Compound & Space group & Case & Method & E$_f$(H_i⁺, E$_F$ = E$_{VBM}$) from HSE06 referenced to H$_2$(g) [eV] \\
\hline
monoclinic PbSnGe$_2$Se$_4$ & Pm & interstitial hydrogen & the study of a defect in HSE06 (with r²SCAN+rVV10's lattice and size correction) & 0.59 \\
monoclinic TiSn$_7$O$_{16}$ & C2 & interstitial hydrogen & the study of a defect in HSE06 (with r²SCAN+rVV10's lattice and size correction) & -2.62 \\
tetragonal Ca$_2$HgCdMo$_4$O$_{16}$ & P-4 & interstitial hydrogen & the study of a defect in HSE06 (with r²SCAN+rVV10's lattice and size correction) & -2.12 \\
hexagonal CaHgCdF$_6$ & P-6 & interstitial hydrogen & the study of a defect in HSE06 (with r²SCAN+rVV10's lattice and size correction) & -3.07 \\
Li4ZnGa2SnO8 & P43212 & interstitial H & the study of a defect in HSE06 (with r²SCAN+rVV10's lattice and size correction) & -2.06 \\
monoclinic Hg$_3$Cd$_7$F$_{20}$ & C2/m & interstitial hydrogen & the study of a defect in HSE06 (with r²SCAN+rVV10's lattice and size correction) & -2.46 \\